Simulation summary

Within r2SCAN ΔSCF on r2SCAN+rVV10 geometries, a C atom (bonded to 2 C and O) of intact adsorbed phenol on bare (100)-oriented silicon surface with asymmetric dimers in a primitive (2×2) pattern (coverage = 0.85/nm2) (remark: not checked against measurements) is found to have an initial-state part of the C 1s shift (relative to C bonded to O and 2 C in gaseous phenol) of 0.79 eV. Within HSE06 on r2SCAN geometries, an O atom (bonded to 1 In and 2 Zn; 1.67 Å from the defect) at interstitial H (charge -1; as a hydroxyl; nearest metals Zn at 2.4 Å, Zn at 2.5 Å, Zn at 2.6 Å, Zn at 2.7 Å and In at 2.8 Å) in amorphous 1:1:2 indium-gallium-zinc oxide (remark: such values missed their lab check; a learned potential made the glass; it may ionize in a larger cell; metals trap two of the electrons, and in HSE06 such forms are almost never as stable as charge +1) is found to have an oxygen-17 quadrupolar coupling C_Q of 3.34 MHz. Within r2SCAN+rVV10, Y- and P-codoped o-Hf0.5Zr0.5O2 (Pca2₁), Y at 6.25% and P at 6.25% of the cation sublattice (zero external stress, random alloy modelled by one Hf14Zr14Y2P2O64 SQS) is found to have an ECN(P) of 4.0, an average bond length of P of 1.565 Å, an ECN(O) of 3.0 and an average bond length of O of 2.057 Å. An H atom (of a hydroxyl; nearest O at 0.972 and 2.03 Å; its O has In at 2.23 Å (which has 6 O), In at 2.27 Å (6 O), In at 2.27 Å (6 O)) at interstitial H (charge -1; as a hydroxyl; nearest metals In at 2.6 Å, In at 2.6 Å, Ga at 2.7 Å, In at 2.7 Å and Ga at 3.0 Å) in amorphous 3:2:1 indium-gallium-zinc oxide was studied in LAK on r2SCAN geometries (remark: such values missed their lab check, which had only other elements; a learned potential made the glass; it may ionize in a larger cell; metals trap two of the electrons, and in HSE06 such forms are almost never as stable as charge +1), where its nuclear quadrupole coupling constant C_Q of ²H equals 0.275 MHz and its EFG tensor asymmetry equals 0.05. a Ga dangling bond (backed by three As) with added H near the interface of Al2O3 on In0.5Ga0.5As(110) (1.1 Å into the In0.5Ga0.5As from interface 1, the upper (110) face of In0.5Ga0.5As against Al2O3) was studied in r²SCAN (remark: one site in one model; a lower structure may be missing; not checked against measurements), where its binding energy of H relative to an interstitial H 8.0 Å into the In0.5Ga0.5As, EF at the VBM of In0.5Ga0.5As (positive = bound) equals 0.77 eV, its energy gained by moving H from an interstitial site 8.0 Å into In0.5Ga0.5As to the bound site, EF at the gap centre of In0.5Ga0.5As equals 0.96 eV and its H binding energy, interstitial reference 8.0 Å into the In0.5Ga0.5As (positive = bound), n-type limit with EF at the In0.5Ga0.5As CBM equals 1.16 eV. HCOOH* dissociation to COOH* and H* on the Ir(211) surface at a Cp precoverage of 1.6 nm⁻² (periodic surface cell of 1.82 square nanometres) was studied in r2SCAN+rVV10//rev-vdW-DF2 (remark: the same calculation in rev-vdW-DF2 missed its lab check on clean surfaces' barriers; the clean surface's cell may differ in width; the clean surface's value is doubtful), where its change in transition-state energy from the clean surface, with both energies relative to the gas equals 0.11 eV. Within r²SCAN, an O atom (neighbours In at 2.07 Å (which has 3 O), Zn at 2.20 Å (4 O), In at 2.21 Å (6 O), In at 2.21 Å (6 O); 3.89 Å from the defect) at an O vacancy holding one H (charge 0; as H on metal; the missing O was bonded to 3 In; nearest metals In at 2.1 Å, In at 2.2 Å, In at 2.8 Å, In at 2.9 Å and In at 3.5 Å) in amorphous In-Zn oxide (In:Zn = 2:1) (remark: not checked against measurements; a learned potential made the glass; the structure isn't a minimum in HSE06; this form is never the stable one in HSE06) is found to have a ¹⁷O Fermi contact term of -44.4 MHz, a ¹⁷O hyperfine tensor eigenvalue closest to zero of -29.1 MHz, a principal ¹⁷O HFCC (middle in magnitude) of -29.5 MHz and a ¹⁷O hyperfine principal value (largest in magnitude) of -74.7 MHz. Within rev-vdW-DF2, the reaction Al(N(CH3)2)2(EtCp)* → Al(N(CH3)2)(EtCp)* + N(CH3)2* on Al-terminated NiAl(100) is found to have an Al-N bond length in the transition state (breaking bond) of 2.99 Å, an imaginary frequency of the transition state (magnitude, rigid slab) of 173 cm^-1, a net adsorbate charge at the transition state from Bader analysis of -3.04 e and a ΔZPE‡ (forward) of -0.06 eV. Within HSE06 ΔSCF on r2SCAN+rVV10 geometries, an O atom (bonded to C; O-C 1.14 Å) of intact adsorbed Mo(CO)6 on bare h-La2O3(0001) (coverage = 0.83/nm2) (remark: its lab check passed, but had no case like this; a bond of the surface opens; a little less sure, as it converged slowly) is found to have an O 1s core-level binding energy (CLBE, from the surface's pre-adsorption vacuum level, aligned to one measured peak) of 538.20 eV. Within r²SCAN, the (Si_Hf–B_Si) defect complex in hafnon (HfSiO4) (charge -2, Cs symmetry, local vibrational mode: the highest of 3, in a phonon gap) (remark: its lab check passed, but had no case like this) is found to have a mode frequency (harmonic) of 814 cm^-1 and a harmonic LVM frequency for ¹⁰B instead of ¹¹B at the defect B site of 827 cm^-1. the reaction Co(Me-amd)2* → Co(Me-amd)* + Me-amd* on Si-terminated CoSi2(111) precovered with 8.1 Cl per nm² (1.49 nm² cell, Me-amd: N,N'-dimethylacetamidinate) was studied in rev-vdW-DF2 (remark: this method missed its lab check on clean surfaces' barriers; the surface itself rearranges; the layer rearranges into a higher form than its reference, and a lower one may exist; only an estimate, as no saddle converged), where its TS energy vs. gas-phase reactant equals 1.26 eV. Within r2SCAN+rVV10 on r2SCAN geometries, one impact of a neutral 15 eV Ar atom on GaN(0001) at an Cl coverage of 3/4 relative to the outermost Ga atoms (incident at 0° to the surface normal, trajectory 1.42 Å from Cl (height 1.8 Å above the top) and 0.16 Å from Ga (depth 0.1 Å below the top), 0 K slab) (remark: not checked against measurements; one trajectory, not a mean; too near zero to tell its sign) is found to have a total-energy difference, final state (relaxed slab, departed species at rest) minus initial state (undisturbed slab, free projectile) of 0.01 eV. The etch step *HfBr + HBr(g) → *HfBr-Br + H (on 1 O), where Br is shared with Hf (HBr splitting its H-Br bond; once the site has reacted with 1 HBr) on m-HfO2(-111), clean surface (in-plane supercell area: 1.31 nm2) was studied in r2SCAN+rVV10 (remark: other bonds change too; the product isn't quite the equation's), where its change in zero-point energy from the separated reactants to the product equals 0.14 eV. An O atom (neighbours Ga at 1.82 Å (which has 4 O), Ga at 1.90 Å (3 O), Zn at 1.97 Å (4 O); 2.62 Å from the defect) at an O vacancy holding one H (charge +1; as H on metal; the missing O was bonded to 1 Ga and 2 Zn; nearest metals Zn at 1.8 Å, Ga at 1.8 Å, Ga at 2.8 Å, Zn at 2.9 Å and Zn at 3.4 Å) in amorphous 1:3:6 indium-gallium-zinc oxide was studied in LAK ΔSCF on r2SCAN geometries (remark: not checked against measurements; a learned potential made the glass; without the cell's charged background, about 0.2 eV higher per unit of positive charge), where its XPS chemical shift ΔEb of the O 1s level relative to its mean in the defect-free film equals -0.06 eV. Within BEEF-vdW on rescaled rev-vdW-DF2 geometries, the Ru(10-11) slab with a single F-for-Ru substitution at 2.3 Å depth (remark: the same calculation in rev-vdW-DF2 missed its lab check on pure metals) is found to have an incorporation energy of F in place of Ru (F supplied by gaseous HF minus ½ H2, displaced atom going to crystalline Ru) of 4.38 eV and an energy of segregation from the corresponding site 4.4 Å deep to this site (negative if favorable) of 0.00 eV. Within r2SCAN on HSE06 geometries, the (Li_i–Al_Si) defect complex in α-quartz SiO2 (charge +1, spin 1/2, about C1 symmetry, nucleus: O with 2 Si at 1.60 to 1.64 Å, 2.52 Å from the atom with the most spin) (remark: HSE06, which gave the structure, may spread the hole too far; in a test radical the isotropic part was over 25% off the all-electron value) is found to have an isotropic ¹⁷O hyperfine constant A_iso of -17.1 MHz and a ¹⁷O dipolar hyperfine coupling T (A∥ = a_iso + 2T) of -18.7 MHz. wurtzite GaN with In on 16.7% of the cation sites ((0001) film at -3% biaxial strain, one quasi-random Ga40In8N48 cell, lowest unconstrained path found for polarization reversal in 48 formula units) was studied in r²SCAN (remark: not checked against measurements), where its energy barrier for polarization reversal equals 127.5 meV per formula unit. Within HSE, Sn on Ga's site near the interface of amorphous SiO2 on β-Ga2O3(-201) (2.6 Å on the β-Ga2O3 side of interface 1) (remark: one site in one model; shallow levels aren't counted) is found to have a stable charge across the gap of β-Ga2O3 of 1 e. Within r²SCAN, substitutional F on the O site in amorphous In-Zn-O (In:Zn = 1:3) (charge +1, F as fluoride, bonded to Zn (2.05 Å), Zn (2.11 Å), In (2.24 Å)) (remark: a learned potential made the glass) is found to have a highest local vibrational mode frequency of the defect (harmonic, frozen host) of 364 cm^-1 and a q_Bader of that F of -0.80 e. Within ωB97X-D3(BJ), the transition state of the gas-phase reaction Ru(EtCp)(dmpd) + Si(NH2)4 → Ru(dmpd)(NH2) + Si(NH2)3(cyclo[C(CH2CH3)CHCHCHCH]) (singlet path, step 2 of 2; second reactant: a molecular model of an amino group; surface modeled: silicon nitride; dmpd: 2,4-dimethylpentadienyl) (remark: another of the model's groups binds in the highest saddle, which may lie too low) is found to have a d(Si–C) for the bond formed by the reaction of 1.90 Å and a Mayer bond order of the new Si–C bond made by the reaction of 0.90. Within HSE, a Ta_In center in zinc-blende InP (lowest-energy structure taken separately for each charge) is found to have a diagonal component of the isotropic elastic dipole tensor, P11 = P22 = P33 (charge state +2, EF at VBM, positive for lattice expansion) of 0.3 eV. Within rev-vdW-DF2, the SiH3SiH2SiH2 adsorbate on the NiSi(111) slab with mixed Ni–Si termination and a pre-existing Cl adlayer of 6.9 atoms/nm² (periodic surface cell of 1.16 square nanometres) (remark: this method missed its lab check on clean surfaces) is found to have a formation energy relative to SiH4(g) and H2(g) of -0.58 eV and a shift in adsorption energy vs. the clean surface (positive if weaker) of 0.48 eV. Within HSE, interstitial H in ZrSiO4 in I41/amd (charge 0, spin 1/2, about C1 symmetry, nucleus: H with 1 O at 0.99 Å and 1 Zr at 2.53 Å, part of the defect, 2.53 Å from the atom with the most spin) (remark: this charge is never the stable one) is found to have an eigenvalue of A(¹H) closest to zero of 0.56 MHz, a ¹H A-tensor principal component of second-largest magnitude of 2.83 MHz and a strongest principal component of the ¹H hyperfine interaction of 16.0 MHz. Within TASK on r2SCAN+rVV10 geometries, a ferroelectric Pca2_1 Hf0.5Zr0.5O2(001) film sandwiched between Ta-terminated TaN(111) electrodes under short-circuit conditions (film of 8 cation layers, ordered alloy, rock-salt TaN strained to the film lattice, abrupt monodomain model, polarization zero in cubic fluorite, O deficit of 1/2 per outermost cation at the top interface, polarization pointing away from the top interface) (remark: the same calculation in HSE06 missed its lab check; an electrode reconstructed) is found to have an electron barrier Φe at the interface with negative bound polarization charge of 1.57 eV, an electron SBH at the interface on the head side of the polarization vector of 2.19 eV, an EF − EV at the interface that the polarisation points away from of 3.78 eV and a Φp (P pointing toward the interface) of 3.17 eV. A metal with a share of the trapped electrons at an O vacancy (charge 0) in amorphous 1:2:1 indium-gallium-zinc oxide was studied in LAK ΔSCF on r2SCAN geometries (remark: not checked against measurements; a learned potential made the glass; some sites include a lasting rearrangement of the glass), where its Ga 2p binding energy minus its mean value in the defect-free film (averaged over 38 Ga sites) equals -0.35 eV, its minimum Ga 2p core-level binding-energy shift over 38 Ga sites (relative to the Ga mean in the defect-free film) equals -0.81 eV, its Ga 2p core-level shift (CLS) from the mean Ga 2p BE of the defect-free film, maximum across the 38 sites that are Ga equals 0.08 eV, its 1σ spread of the Ga 2p core-level binding-energy shift over 38 sites where that atom is Ga equals 0.24 eV, its mean shift in Ga 2p core-electron binding energy (ΔCEBE) across the 35 sites whose first coordination shell is 3 O, measured from the Ga average in the defect-free film equals -0.35 eV and its mean shift in Ga 2p core-electron binding energy (ΔCEBE) across the 3 sites whose first coordination shell is 4 O, measured from the Ga average in the defect-free film equals -0.35 eV. Within r²SCAN, α-Ga2O3 (R-3c) containing 1.3×10²¹ cm⁻³ substitutional Ce on Ga sites (3.12% site fraction) (periodic dopants in the neutral charge state, lattice vectors of the r2SCAN-relaxed undoped host, spin-orbit effects omitted) (remark: not checked against measurements; one dopant per cell can't show mixed charge states; dopant states pin the Fermi level, so the carrier count is an estimate) is found to have a number of free electrons per dopant atom of 0.22. magnesium-doped zinc blende ZnS, 25 at.% on the cation sublattice (zero external stress, random alloy modelled by one Zn36Mg12S48 SQS) was studied in GGA-PBEsol (remark: not checked against measurements), where its lattice parameter a equals 5.429 Å. CF2 on bare alpha-Al2O3(1-102) (coverage 0.82 per nm², reacted: split into CF (on Al and O) and F (on Al), 1 C-F bond opened) was studied in ωB97M-V//r2SCAN+rVV10 (remark: not checked against measurements; other products may be lower), where its adsorption energy of the reacted state relative to the gas-phase molecule (negative if exothermic) equals -3.64 eV. the cleavage of the Ge–Ge bond in the Ge cluster model GeH2(GeH3)-GeH3 by aqueous HF2⁻ (2 additional explicit water molecules, 1 M etchant, direct pathway without adduct formation) was studied in ωB97M-V/C-PCM//B3LYP-D4 (remark: this method missed its lab check), where its ΔGRC relative to isolated reactants (T = 25 °C) equals 38.4 kJ/mol, its Gibbs energy of the transition state relative to the separated reactants (2 Ge-F bonds form, Ge-Ge breaks and H transfer, 25 °C) equals 152.9 kJ/mol and its Gibbs free energy of the product complex relative to the separated reactants at 25 °C equals 39.6 kJ/mol. Within optB88-vdW//rev-vdW-DF2, the CC(O)CHC(CF2)O* → CCCHC(CF2)O* + O* step on a θ-CuAl2(101) slab with mixed Al/Cu termination (remark: the same calculation in rev-vdW-DF2 missed its lab check) is found to have an energy barrier for the surface reaction from the adsorbed initial state of 0.71 eV. a substrate-free Hf0.5Zr0.5O2 film with a thickness of 8 cation layers, cut parallel to the (101) plane of the polar Pca21 crystal (spontaneous polarization along c, Hf/Zr/Hf/Zr plane sequence, 3 H2O/37 Å² adsorbed on each face, 1 H⁺/37 Å² shifted from the + face to the − face) was studied in one-shot HSE06 on r2SCAN+rVV10 orbitals and geometries (remark: not checked against measurements; sensitive to the arrangement of H; the k-mesh can miss a band edge), where its χ (bulk CBM, P⁻ surface) equals 0.54 eV. The reaction Ge-Ge + HCl → Ge-Cl + H-Ge of one molecule with one Ge-Ge bond in amorphous-phase GeSe (at one 2.5 Å bond picked as typical, with the attacked Ge bonded to 3 Se and 1 Ge, and the leaving Ge to 4 Ge at angles of 82°, 107° and 112° to the bond, at the transition state) was studied in r2SCAN+rVV10 (remark: a learned potential made the glass; other bonds change too), where its attacked-Ge Bader charge equals 0.92 e, its net atomic charge of the leaving Ge from Bader analysis equals 0.18 e, its Bader charge of the chlorine from the molecule equals -0.55 e and its Bader effective charge of the H atom that undergoes transfer equals -0.10 e.